Computed values

1. gas-phase EI fragmentation pathway CH2SiH3 + e⁻ → SiH3CH + H⁺ + 2e⁻, parent molecule: silylmethyl radical: PBE0-D3(BJ)//ωB97X-D3(BJ) (remark: not checked against measurements) minimum energy thermochemically required for the reaction at 0 K 17.96 eV
2. polar orthorhombic (Pca21) ZrO2 with In on 6.25% of the cation sites and compensating vacancies on 1.56% of the O sites, (001) film at 0% biaxial strain, one quasi-random Zr30In2O63 cell: r²SCAN+rVV10 (remark: not checked against measurements) mean strain-clamped static permittivity, electronic plus ionic 24.6, film k value (static, out-of-plane, fixed strain) 27.2, one third of the trace of the optical dielectric tensor 5.00, ε_11^S (static, a = long axis) 20.8, static dielectric constant along b at fixed strain 25.8, static dielectric constant parallel to the polarization axis c at constant strain 27.2
3. gas-phase reaction Ta(NtBu)(NEt2)3 + H2O → Ta(NtBu)(NEt2)2(OH) + HNEt2: transition-state theory on r²SCAN-D4//PBE0-D3(BJ) (remark: not checked against measurements; the reactants first form a complex; the barrier from the reactants' complex may be much higher) log10 of the pseudo-first-order rate constant in s⁻¹ at 100 Pa of co-reactant and 200 °C 2.9, log10 of the pseudo-first-order rate constant in s⁻¹ at 100 Pa of co-reactant and 300 °C 2.7, log10 of the pseudo-first-order rate constant in s⁻¹ at 100 Pa of co-reactant and 400 °C 2.5
4. gas-phase dissociation EtCpH → C6H7 (SMILES [CH2]C1=CC=CC1) + CH3, parent molecule: 1-ethylcyclopentadiene: ωB97M-V//ωB97X-D3(BJ) (remark: not checked against measurements) bond dissociation energy at 0 K 2.96 eV
5. slab model of the orthorhombic Pca21 ZrO2 (100) surface (free-standing, 6 cation layers), polar axis c, with 2 NH3 taken up on each face per 26 Å² cell: r²SCAN+rVV10 (remark: not checked against measurements) average bond length in cation layer 1 from the surface (averaged over both surfaces) 2.096 Å, average bond length in cation layer 2 from the surface (averaged over both surfaces) 2.121 Å, average bond length in cation layer 3 from the surface (averaged over both surfaces) 2.136 Å
6. Cl⁻ formation from gas-phase InCl(OH)2⁻ by neutral loss of In(OH)2: ωB97M-V//ωB97X-D3(BJ) (remark: not checked against measurements) E_diss at 0 K 1.92 eV
7. titanium trialuminide (TiAl3) (space group I4/mmm), B hopping between interstitial positions, at the highest saddle for diffusion in three dimensions, B next to 5 Al and 1 Ti, host Al displaced off the lattice sites: DFT-r2SCAN (remark: rough, from a coarse k-mesh) relaxation volume 10.4 Å^3
8. free pair of neutral calcium and copper atoms, lowest electronic state found, relative to the separate atoms: scalar-relativistic PBE0 (remark: not checked against measurements) interaction energy ΔE_int at 0.5 Å 1080.0 eV, interaction energy ΔE_int at 0.6 Å 562.4 eV, interaction energy ΔE_int at 0.7 Å 311.0 eV, interaction energy ΔE_int at 0.8 Å 184.1 eV, interaction energy ΔE_int at 0.9 Å 114.6 eV, interaction energy ΔE_int at 1 Å 72.84 eV
9. the reaction CH3N* → CH3* + N* on Ir(111): r²SCAN+rVV10//rev-vdW-DF2 (remark: not checked against measurements) reaction energy at infinite separation of the adsorbed species 0.30 eV
10. clean Ag(111), ordered monolayer of the phosphonic acid C10H6F17O3P (R-PO(OH)2 → RPO3H* + ½ H2, R = 1H,1H,2H,2H-perfluorodecyl): optB88-vdW on rev-vdW-DF2 geometries (remark: not checked against measurements; a small difference, which magnifies errors) differential reaction energy per molecule from 2.32 to 2.78 molecules/nm² (negative = favorable) -2.8 eV, differential reaction energy per molecule from 2.78 to 3.47 molecules/nm² (negative = favorable) -2.5 eV
11. the reaction AlH(N(CH3)3)* → Al(N(CH3)3)* + H* on Al-terminated Al3Ta(110): rev-vdW-DF2 (remark: this method missed its lab check; the saddle has no imaginary mode on a rigid slab) transition-state energy relative to the adsorbed reactant 0.47 eV
12. α-cristobalite SiO2(101), θ(F) = 4.9 nm⁻², etch step (*O)SiF3 + *Si-F → *O-*Si + SiF4(g) (SiF4 leaving, with a neighbour's F; once the site has reacted with 2 HF), 1.63 nm² cell: rev-vdW-DF2//r²SCAN+rVV10 (remark: r2SCAN+rVV10 missed its lab check on barriers; a lower path may exist) reaction barrier 2.95 eV, activation energy of the reverse reaction, measured from the adsorbed products 0.41 eV